rutile germanium dioxide (space group P4₂/mnm), missing Ge atom (v(Ge)), charge -3, spin 1/2, about C1 symmetry, nucleus: O with 2 Ge at 1.77 Å, 2.78 Å from the atom with the most spin | r²SCAN on HSE06 geometries | quadrupole coupling eQVzz/h of ¹⁷O -6.60 MHz | net spin on the atom (in its Voronoi cell) 0.034 electrons
the gas-phase dissociative ionization e⁻ + WI6 → WI5⁺ + I + 2 e⁻ | ωB97M-V//ωB97X-D3(BJ) (remark: not checked against measurements; a ground state's spin is unsure; the neutral has a lower form) | thermochemical threshold energy at 0 K 8.40 eV
gaseous OsCl3⁻, quintet, anion of: osmium trichloride | ωB97M-V//ωB97X-D3(BJ) | electronic energy of the triplet relative to the quintet 0.43 eV
wurtzite zinc oxide (space group P6₃mc), N-N pair (N(O)–N(O)), charge +1, spin 1/2, about C1 symmetry, nucleus: Zn with 3 O at 1.91 to 1.93 Å and 1 N at 2.10 Å, 2.1 Å from the atom with the most spin | PBEsol on HSE06 geometries (remark: this charge is never the stable one) | quadrupole coupling eQVzz/h of ⁶⁷Zn 40.1 MHz | net spin on the atom (in its Voronoi cell) 0.025 electrons
the reaction MoI4(g) + SiH4(g) → Mo(s) + SiI4(g) + 2 H2(g) | RPBE//rev-vdW-DF2 (remark: this method missed its lab check, putting depositions too far uphill) | electronic reaction energy -1.19 eV | reaction free energy with each gas at 1 bar (200 °C) -1.57 eV | reaction free energy with each gas at 1 bar (300 °C) -1.64 eV | reaction free energy with each gas at 1 bar (400 °C) -1.71 eV
amorphous In-Ga oxide (In:Ga = 1:1), O atom (bonded to 2 In and 1 Ga; to 3 In and 1 Ga without the defect; 3.96 Å from the defect) at interstitial H (charge -1; as a hydroxyl; nearest metals In at 2.4 Å, Ga at 2.5 Å, In at 2.5 Å, In at 2.7 Å and Ga at 3.0 Å) | r2SCAN (remark: such values missed their lab check; a learned potential made the glass; metals trap two of the electrons, and in HSE06 such forms are almost never as stable as charge +1; includes a lasting rearrangement of the glass) | quadrupole coupling C_Q of ¹⁷O 4.80 MHz | field-gradient asymmetry η 0.25
gaseous BCl2(NSi2H6)⁻, doublet, anion of: dichloro(disilylamino)borane | ωB97X-D3(BJ) (remark: the ion is at best metastable) | B-Cl distance (center to ligand) 1.868 Å | B-N distance 1.498 Å | Cl-B-Cl angle 111 degrees | smallest Cl-B-N angle 113 degrees | largest Cl-B-N angle 115 degrees
Σ83 (735)[11-2] symmetric tilt grain boundary in rock-salt TiC | LAK + Landauer transport (remark: the same calculation in r2SCAN missed its lab check on pure metals' clean boundaries) | specific resistance 16.2 fΩ m² | mean electron reflection probability 84.3 % | Landauer conductance per area 0.05198 ×10¹⁵ S/m²
α-cristobalite SiO2(101) with 4.9 single silanols per nm², N atom (in a molecule with no bond to the surface; bonded to 2 C and Si; accepting an H bond from O; one of 2 alike) of intact adsorbed SiH2(NEt2)2, coverage 0.61 per nm² | HSE06 ΔSCF on r²SCAN+rVV10 geometries (remark: not checked against measurements) | core-level N 1s binding-energy shift (relative to N bonded to 2 C and Si in gaseous SiH2(NEt2)2) 0.69 eV
gas-phase dissociative ionization e⁻ + Ru(CO)4(NCMe) → Ru(CO)4 + MeCN⁺ + 2 e⁻, NCMe: acetonitrile | PBE0-D3(BJ)//ωB97X-D3(BJ) (remark: not checked against measurements) | thermochemical threshold energy at 0 K 12.67 eV
a-InGaZnO₄ model prepared by cooling at 270 K/ps, O atom (neighbours Ga at 1.78 Å (which has 4 O), Zn at 1.91 Å (4 O), Zn at 2.03 Å (3 O); 2.67 Å from the defect) at an O vacancy holding one H (charge -1; as H on metal; the missing O was bonded to 1 In, 1 Ga and 2 Zn; nearest metals Zn at 1.8 Å, In at 2.0 Å, Ga at 2.2 Å, Zn at 2.3 Å and In at 3.4 Å) | r2SCAN (remark: such values missed their lab check; a learned potential made the glass; it may ionize in a larger cell; metals trap two of the electrons, and in HSE06 such forms are almost never as stable as charge +1; includes a lasting rearrangement of the glass) | quadrupole coupling C_Q of ¹⁷O -4.71 MHz | field-gradient asymmetry η 0.61
clean CoO(100) surface, reaction Co* + Hacac(g) → Co(acac)* + H* (on O) at a top Co atom (originally bonded to 5 O), simulation cell with a 1.42 nm² cross-section parallel to the surface | rev-vdW-DF2//r²SCAN+rVV10 (remark: not checked against measurements; its electronic state is in doubt) | reaction energy of the ligand's uptake -1.29 eV